First-principles data

Calculations on SrSn3 (space group Pm-3m) with PBEsol (remark: doubtful) yield a near-Fermi-level density of states (DOS, window half-width ≈ 0.4 eV) of 0.487 states/eV per atom.
Calculations on Ag3Cu3Sn2 (space group Pm) with PBE yield a near-Fermi-level density of states (DOS, window half-width ≈ 0.4 eV) of 0.260 states/eV per atom.
With RPBE, we obtain for a neutral Pb vacancy in PbSnZnSe3 (space group P3m1) (24-atom cell) a near-Fermi-level density of states (DOS, window half-width ≈ 0.4 eV) of 0.166 states/eV per atom.
With MS2, we obtain for the Ti(Hf) defect in C14 HfAl2 (1 in 12) a near-Fermi-level density of states (DOS, window half-width ≈ 0.4 eV) of 0.354 states/eV per atom.
Calculations on KCu4S3 (space group P4/mmm) with PBE (remark: doubtful) yield a near-Fermi-level density of states (DOS, window half-width ≈ 0.4 eV) of 0.405 states/eV per atom.
Calculations on ordered Ge1.5Si1.5C (space group Pmm2) with GFN1-xTB (tight binding) yield a near-Fermi-level density of states (DOS, window half-width ≈ 0.4 eV) of 0.103 states/eV per atom.
With r2SCAN+SOC, we obtain for Zn substituting for Al (next to 3 Al, 3 Cu, 3 Ni and 1 Pt) in PtNiCuAl3 (space group R3m) (1 in 12) a near-Fermi-level density of states (DOS, window half-width ≈ 0.4 eV) of 0.490 states/eV per atom.
Calculations on I substituting for Se in TaMoS2Se2 (space group P-6m2) (1 in 8) with LDA yield a near-Fermi-level density of states (DOS, window half-width ≈ 0.4 eV) of 0.303 states/eV per atom.
With PBE, we obtain for Sn substituting for Al in Mg2AlIn (space group P2/m) (1 in 8) a near-Fermi-level density of states (DOS, window half-width ≈ 0.4 eV) of 0.386 states/eV per atom.
With PBEsol, we obtain for the Cd(In) defect in InAs (space group R-3m) (under +0.8% of biaxial strain in the (111) plane, 1 in 16) (remark: doubtful: the k-mesh, or the interpolation on it, may be too coarse) a near-Fermi-level density of states (DOS, window half-width ≈ 0.4 eV) of 0.548 states/eV per atom.
Calculations on a neutral Hf vacancy in HfTi2NbN4 (space group P3m1) (32-atom cell) with PBE yield a near-Fermi-level density of states (DOS, window half-width ≈ 0.4 eV) of 0.304 states/eV per atom.
With r²SCAN, we obtain for the Ge(Al) defect (next to 10 Al and 2 Mo) in MoAl5 (space group C2/c) (1 in 30) a near-Fermi-level density of states (DOS, window half-width ≈ 0.4 eV) of 0.265 states/eV per atom.
With PBEsol, we obtain for ordered Mg0.5Zn0.5Se (space group P4/mmm) (remark: doubtful) a near-Fermi-level density of states (DOS, window half-width ≈ 0.4 eV) of 0.131 states/eV per atom.
Calculations on the V(Cu)^{0} defect in CuAl4 (space group Immm) (35-atom cell) with r²SCAN yield a near-Fermi-level density of states (DOS, window half-width ≈ 0.4 eV) of 0.390 states/eV per atom.
Calculations on HfWTi2O8 (space group Cmm2) with PBE+U yield a near-Fermi-level density of states (DOS, window half-width ≈ 0.4 eV) of 0.231 states/eV per atom, a spin polarization near the Fermi level of 44.46 % and a largest on-site spin moment of 0.718 Bohr magnetons.
Calculations on the C(i)^{0} defect in ordered Hf0.75Zr0.25N (space group Cm) (40-atom cell) with PBE yield a near-Fermi-level density of states (DOS, window half-width ≈ 0.4 eV) of 0.247 states/eV per atom.
With PBE, we obtain for Ga substituting for Tl in TlPb (space group R-3m) (25% Ga) a near-Fermi-level density of states (DOS, window half-width ≈ 0.4 eV) of 0.442 states/eV per atom.
Calculations on Mg6AuAg (space group P4/mmm) with PBEsol yield a near-Fermi-level density of states (DOS, window half-width ≈ 0.4 eV) of 0.340 states/eV per atom.
With r2SCAN+D3(BJ), we obtain for ordered ZrS0.5SeTe0.5 (space group P3m1) a near-Fermi-level density of states (DOS, window half-width ≈ 0.4 eV) of 0.330 states/eV per atom.
Calculations on W substituting for Mo in Ti2MoSi6 (space group C222) (1 in 4) with PBEsol yield a near-Fermi-level density of states (DOS, window half-width ≈ 0.4 eV) of 0.310 states/eV per atom.
With PBEsol, we obtain for a neutral Zr vacancy in ZrTiN2 (space group P3m1) (36-atom cell) a near-Fermi-level density of states (DOS, window half-width ≈ 0.4 eV) of 0.318 states/eV per atom.
With r²SCAN, we obtain for Ni7Ag (space group Fm-3m) a near-Fermi-level density of states (DOS, window half-width ≈ 0.4 eV) of 1.192 states/eV per atom, a spin polarization near the Fermi level of -75.96 % and a largest on-site spin moment of 0.807 Bohr magnetons.
With PBEsol, we obtain for the S(P) defect (next to 6 Nb) in ordered Ta0.25Nb0.75As0.5P0.5 (space group Cm) (16.7% S) a near-Fermi-level density of states (DOS, window half-width ≈ 0.4 eV) of 0.255 states/eV per atom.
Calculations on the W(Mo) defect in MoAl2 (space group P4/mmm) (1 in 12) with r2SCAN+SOC yield a near-Fermi-level density of states (DOS, window half-width ≈ 0.4 eV) of 0.397 states/eV per atom.